DFT results

[harmonic transition-state theory on rev-vdW-DF2] Ta(NH₂)(HI)* decomposition to Ta(NH₂)* and HI* over the N-terminated (10-11) facet of epsilon-TaN (remark: this method missed its lab check on barriers): log10 of the rate constant of the forward reaction in s⁻¹ at 200 °C = 10.0, log10 of the rate constant of the forward reaction in s⁻¹ at 300 °C = 10.6, log10 of the rate constant of the forward reaction in s⁻¹ at 400 °C = 11.1, log10 of the reverse rate constant in s⁻¹ at 300 °C, per site at unit coverages = 9.4
[CCSD(T)//ωB97X-D3(BJ)] the gas-phase dissociative ionization e⁻ + HNO3 → NO2⁺ + OH + 2 e⁻, parent molecule: nitric acid: 0 K thermochemical limit for the reaction = 11.56 eV
[DFT-HSE06] hafnia [Pca2₁], C–F defect pair (C_O–F_O), lowest-energy configuration for each charge state (remark: not checked against measurements): min eig(P_ij), elastic dipole tensor, q = +1, E_F − E_VBM = 0 (positive for expansion) = 4.0 eV, middle of the three eigenvalues of the elastic dipole P, charge state q = +1, Fermi level pinned at the VBM, P > 0 for expansion = 10.9 eV, elastic dipole tensor, max. principal value (q = +1, E_F at VBM, > 0 for expansion) = 15.9 eV
[DD-r2SCAN] diamond cubic Si [Fd-3m], As on Si's site next to Zn on Si's site, in its lowest form at each charge: relaxation volume of the defect with charge 0 = 3.9 Å3, minimum dE_f/dε over defect orientations for biaxial tensile strain in the (001) plane, charge state 0 = -61 meV/%, maximum dE_f/dε over defect orientations for biaxial tensile strain in the (001) plane, charge state 0 = -16 meV/%, strain sensitivity of the defect formation energy under [110] uniaxial tensile stress, signed minimum over orientations (q = 0) = -45 meV/%, strain derivative of the defect formation energy for uniaxial stress along [110] (tensile strain positive), charge state 0, maximum over defect orientations = 19 meV/%
[harmonic transition-state theory on RPBE//rev-vdW-DF2] the reaction Mo((CH3)3CNH)((CH3)3CN)(NH3)* → Mo((CH3)3CN)2(NH3)* + H* on Mo/N-terminated β-Mo2N(001) (remark: the program warned about an electronic state; the barrier may be too low, as DFT didn't follow the whole path): log10 of the rate constant of the forward reaction in s⁻¹ at 200 °C = 3.0, log10 of the rate constant of the forward reaction in s⁻¹ at 300 °C = 4.7, log10 of the rate constant of the forward reaction in s⁻¹ at 400 °C = 6.0, log10 of the reverse rate constant in s⁻¹ at 300 °C, per site at unit coverages = 1.5
[r2SCAN+rVV10] NMe3 adsorbed on Co(0001), with a full layer of H in fcc hollows, molecular adsorption, coverage 1.19 nm⁻² (remark: at best metastable, as a reacted form is lower in r2SCAN+rVV10): net charge of the adsorbed species by Bader partitioning = 0.06 e, Δφ upon adsorption = -0.70 eV, absolute net spin population of the adsorbate from Hirshfeld analysis = 0.03 μ_B
[rev-vdW-DF2//r2SCAN+rVV10] anatase TiO₂(001) bearing 4.7 terminal OH groups per nm², after uptake of 1.6 HF per nm², removal of one surface atom as H2O(g), cell area 1.28 nm² (remark: not checked against measurements; a rebuilt layer, which a real surface needn't reach; an upper bound): ΔE_rem (minimum over sites found, any ligands supplied by the surface) = 0.94 eV
[DFT-r2SCAN] non-crystalline In–Ga–Zn oxide with [In]:[Ga]:[Zn] = 2:1:1, O atom (bonded to 1 In and 2 Ga; 1.68 Å from the defect) at an O vacancy holding two H (charge +2; as one H on metal and a hydroxyl; the missing O was bonded to 1 In, 1 Ga and 2 Zn; nearest metals In at 1.8 Å, Zn at 2.0 Å, Zn at 2.2 Å, Ga at 2.4 Å and Zn at 3.6 Å) (remark: such values missed their lab check; a learned potential made the glass): ¹⁷O quadrupole coupling C_Q (eQV_zz/h) = -3.63 MHz, asymmetry parameter of the nuclear quadrupole interaction = 0.71
[rev-vdW-DF2] solid In(py)Br3, molecular crystal, space group 61 (Pbca), unit cell of 8 formula units (remark: the crystal's structure is less sure, from a coarse mesh): average In-Br bond distance = 2.520 Å, average In-N bond distance = 2.233 Å, shortest intermolecular bromine–hydrogen contact distance = 2.80 Å, shortest intermolecular bromine–carbon contact distance = 3.45 Å, shortest intermolecular bromine–nitrogen contact distance = 3.48 Å, shortest intermolecular indium–bromine contact distance = 3.83 Å
[PBE0-D3(BJ)//ωB97X-D3(BJ)] unimolecular decomposition of CF₃CH=CF₂ to CF₃CHCF + F in the gas phase, parent molecule: 1,1,3,3,3-pentafluoropropene (remark: not checked against measurements): bond dissociation energy D_0 = 5.40 eV
[r2SCAN+rVV10] a free-standing (111) film of 8 cation layers cut from polar orthorhombic (Pca21) ZrO2, polar axis c, with 4 × (O replaced by 2 F) on each face per 46 Å² cell (remark: not checked against measurements): bulk energy of the parent phase with respect to monoclinic P21/c bulk = 34.8 meV per cation, vacuum level difference between the polar faces (positive minus negative) = -1.90 eV, ionization energy shift with respect to the bare film (referenced to the bulk band edge, average of both faces) = 1.38 eV
[DFT-r2SCAN] wz-GaN with a cation-site Lu concentration of 16.7%, (0001) monodomain film, in-plane biaxial strain -3%, a single quasi-random Ga₄₀Lu₈N₄₈ configuration (remark: the same calculation in r2SCAN+rVV10 missed its lab check): clamped-film piezoelectric coefficient d33,f along the film normal = 1.50 pm/V
[optB88-vdW//r2SCAN+rVV10] TiN(100) (clean surface), reaction [C5H9O2]* + MoCl5 → Cl* + [C5H9O2]MoCl4* at a full inhibitor layer of pivalic acid (bound by tBuCOOH → C5H9O2* + ½ H2; 3.9 per nm²), less one molecule per cell,, supercell area of 1.78 nm² (remark: not checked against measurements; from a constrained structure, not a true saddle; the adsorbed precursor is ionized, so this holds only at about one per cell): activation barrier from the adsorbed state = 2.81 eV
[RPBE on r2SCAN+rVV10 geometries] one Ru atom on free-standing monolayer 1H-MoS2 with O in place of both S atoms of one column (remark: the same calculation in r2SCAN+rVV10 missed its lab check; a site away from the opening is lower): binding energy at the most stable site, relative to the free atom (positive = bound) = 1.81 eV, energy relative to an adatom on the pristine sheet at its deepest site = 0.45 eV
[r2SCAN+rVV10] a-Al₂O₃ with OH coverage of 7.2 nm⁻², S atom (bonded to O of the surface; accepting 2 H bonds from O) of adsorbed atomic S, adsorbed at an areal density of 0.90/nm² (remark: one small patch, and a learned potential made the glass; the surface is metastable, as it has a lower form; at best metastable, as a reacted form is lower): S–O bond length to the surface = 1.81 Å, closest H···acceptor contact distance in hydrogen bonds received from O–H groups = 2.10 Å, height above the topmost non-hydrogen atom of the adsorbate-free surface = 0.0 Å
[scalar-relativistic r2SCAN] an isolated pair of neutral Pd and Hg atoms, lowest electronic state found: relative energy E_rel of the second-lowest vs. the lowest electronic configuration found at 0.4 Å = 0.24 eV, relative energy E_rel of the second-lowest vs. the lowest electronic configuration found at 0.45 Å = 0.17 eV, relative energy E_rel of the second-lowest vs. the lowest electronic configuration found at 0.5 Å = 0.33 eV, relative energy E_rel of the second-lowest vs. the lowest electronic configuration found at 1 Å = 0.13 eV, relative energy E_rel of the second-lowest vs. the lowest electronic configuration found at 1.1 Å = 0.54 eV, relative energy E_rel of the second-lowest vs. the lowest electronic configuration found at 1.2 Å = 0.01 eV
[RPBE//rev-vdW-DF2] ALD surface step Si₂H₆* + Cl* → SiH₃SiH₂* + HCl* on Rh(111) with 4.0 nm⁻² of preadsorbed Cl, A = 1.01 nm² (remark: not checked against measurements; it may split as it lands; an adsorbed state may be short-lived; a bond is so stretched that an adsorbate may be little more than its pieces): ΔE of reaction with adsorbates at infinite separation = -1.75 eV
[DFT-r2SCAN] S substituting for Al at the coincidence interface of RuAl(110) with Ta-terminated WC-type TaN(0001), one solute atom per 1.51 nm², matched at 6:10 surface cells, rotated by 24.7°, TaN strained by 1.6% and -0.5% (remark: not checked against measurements; an idealized interface, with no sites tried inside the TaN; the host has moments that may be an artifact; may not be fully relaxed; the conductor would break within itself first): ΔE_FS of a substitutional solute, bulk RuAl site to RuAl fracture surface (negative if bound) = -1.47 eV
[r2SCAN on r2SCAN+rVV10 geometries] (0001) face of beta-Si₃N₄ bearing 6.0 NH₂ and 6.0 NH species per square nanometre, N atom (in C4H12NSi; bonded to 2 C and Si; accepting an H bond from N) of the adsorbed product of the step N-H* + SiMe2(NMe2)2 → N-SiMe2(NMe2)* + HNMe2, adsorbed at an areal density of 0.67/nm² (remark: the product may have lower forms): Bader charge on N in the ground state = -1.54 e, final-state partial charge on N from Bader analysis, including the charge of the core hole = -1.33 e, increase in the adsorbate's Bader electron population with the core hole (an overestimate of the charge transfer) = 0.11
[ωB97M-V//PBE0-D3(BJ)] gas-phase reaction Ta(nBu)Cl4 → TaCl4 + nBu: DH_298 (bond dissociation enthalpy) = 210.1 kJ mol⁻¹, Δ_rG (298 K, 1 bar) = 150 kJ mol⁻¹, Δ_rG (500 K, 1 bar) = 108 kJ mol⁻¹, Δ_rG (700 K, 1 bar) = 67 kJ mol⁻¹
[rev-vdW-DF2//r2SCAN+rVV10] BCl3 adsorbed on dried amorphous SiO2, with strained, exposed Si and 1.4 free OH per nm², coverage 0.69 per nm², reacted: split into BCl2 (on O) and Cl (on Si), 1 B-Cl bond opened (remark: the same calculation in r2SCAN+rVV10 missed its lab check; one small patch, and a learned potential made the glass; the surface is metastable, as it has a lower form; other products may be lower): adsorption energy with surface reaction, referenced to the gas-phase molecule (exothermic negative) = -3.12 eV
[r2SCAN+rVV10] fluorine-passivated wurtzite ZnO(10-10) with 11.9 fluorine atoms per nm², reaction Zn(PMe3)* + PMe3(g) → Zn(PMe3)2* at a top Zn atom (originally bonded to 4 F and 1 O), cell area 1.34 nm² (remark: not checked against measurements; a state may be metastable; the surface is metastable, as it has a lower form): reaction energy of the ligand's uptake = -1.60 eV
[DFT-r2SCAN] non-crystalline In–Ga–Zn oxide with [In]:[Ga]:[Zn] = 4:2:3, O atom (bonded to 1 In and 3 Zn at 1.96 to 2.20 Å), sample 5, generated by quenching, no defect introduced (remark: such values missed their lab check; a learned potential made the glass): ¹⁷O quadrupole coupling C_Q (eQV_zz/h) = 1.45 MHz, asymmetry parameter of the nuclear quadrupole interaction = 0.89
[r2SCAN+rVV10//rev-vdW-DF2] atomic O adsorbed on Mo(110) precovered with 7.1 N per nm², 1.12 nm² cell (remark: the same calculation in rev-vdW-DF2 missed its lab check on clean surfaces; the layer rearranges into a higher form than its reference, and a lower one may exist): E_form using H₂O gas and H₂ gas as references = -1.37 eV, adsorption energy difference from the bare surface (positive if weaker) = 0.55 eV
[r2SCAN+rVV10] pseudomorphic Au on Mo(100), 3 monolayers (remark: the slab's magnetism may be an artefact): electronic work function (EWF) = 5.05 eV, d_min(first layer–Mo_sub) = 2.82 Å, mean Bader charge per first-layer atom = -0.44 e, top-layer spin magnetic moment per atom (Hirshfeld, absolute value) = 0.00 μ_B, d-band center of the top layer relative to the Fermi level = -3.37 eV
[DFT-PBEsol] tetragonal (P42/nmc) Hf0.5Zr0.5O2 with Ca on 6.25% of the cation sites and compensating vacancies on 3.12% of the O sites, stress-free, one quasi-random Hf15Zr15Ca2O62 cell (remark: not checked against measurements; the tetragonal cell is distorted, and is tetragonal only on average): average high-frequency dielectric constant ε_∞ = 5.21
[HSE06 (relaxed in HSE06)] H interstitial in amorphous In-Ga-Zn-O (In:Ga:Zn = 1:4:1), realization no. 1 of the 174-atom cell, electron chemical potential at the CBM, atomic reference ½H₂ (remark: a learned potential made the glass; the activation energy is too high, to judge by measurements): E_f + E_m (lowest formation energy, long-range migration barrier), q = +1 = 0.76 eV
[transition-state theory on r2SCAN+rVV10] otherwise H-covered Si(001)-2×1, with one Sn atom just under the site, reaction SiHCl3(g) → SiHCl2* + Cl* (dissociative adsorption) at the two atoms of one dimer (bare Si and bare Si), 2.36 nm² cell (remark: this method missed its lab check on barriers): lg(r/s⁻¹) per free surface site, gas → TS, 1 Torr, 400 °C = 2.0, lg(r/s⁻¹) per free surface site, gas → TS, 1 Torr, 600 °C = 1.9, lg(r/s⁻¹) per free surface site, gas → TS, 1 Torr, 800 °C = 1.8, lg(r/s⁻¹) per free surface site, gas → TS, 1 Torr, 1000 °C = 1.8, log10 of the rate constant in s⁻¹ from the adsorbed state at 400 °C = 10.4, log10 of the rate constant in s⁻¹ from the adsorbed state at 600 °C = 10.7
[r2SCAN+rVV10] hydrogenated amorphous silicon carbon nitride (SiCN:H) with 39 at.% H (model composition Si₃₆N₂₂C₂₈H₅₄), reaction Si-N + H2 → Si-H + H-N of one molecule with one Si-N bond, at one 1.77 Å bond picked for a low product, with the attacked Si bonded to 1 H, 1 N and 2 C, and the leaving N to 1 H and 2 Si at angles of 114° and 121° to the bond, in the product (remark: the glass is a bond-switching model): internuclear distance r between the attacked silicon and the leaving nitrogen = 4.57 Å, internuclear distance r between the target silicon and the molecule's hydrogen atom that attacks it = 1.49 Å, internuclear distance r between the attacking and transferred H atoms of the molecule = 4.04 Å, d(N_leaving–H_transferred) = 1.01 Å
[r2SCAN+rVV10] lone niobium adatom on suspended monolayer 1H-MoS₂ with one Mo vacancy and its entire first S coordination shell of six atoms also vacant, landing site, 74 atoms in the sheet supercell: E_HOMO vs. vacuum level on the side with the atom = -5.83 eV, E_LUMO vs. vacuum level on the side with the atom = -5.59 eV
[HSE06 on r2SCAN+rVV10 geometries] Al in place of Hf paired with a vacancy of O at the 180° domain wall on (100) in polar orthorhombic (Pca21) Hf0.5Zr0.5O2, with the tetragonal pattern reversed and the polar layers in register, cations ordered in planes that alternate along c, charge +1, defect at (0, 0, 0) and (0.25, -0.25, -0.25) of the non-polar parent's cell, 3-fold O site, one defect per 51 Å² of wall, wall moving with oxygen crossing the cation plane (remark: not checked against measurements): activation energy for motion of an equal area of pristine domain wall = 0.106 eV
[PBEsol + Boltzmann transport with a constant relaxation time] Mg₃Au [P6₃/mmc], r2SCAN-optimized geometry (remark: the same calculation in r2SCAN missed its lab check on Hall coefficients for a constant mean free path): ordinary Hall coefficient for B ∥ a and ω_cτ ≪ 1 at 295 K (R_H < 0 for electrons) = 2.33 ×10⁻¹⁰ m³/C, ordinary part of the weak-field Hall coefficient at 295 K for H//c (R_H < 0 if electron-like) = 1.66 ×10⁻¹⁰ m³/C, direction-averaged ordinary low-field Hall coefficient R_H at 295 K (negative for electrons) = 2.11 ×10⁻¹⁰ m³/C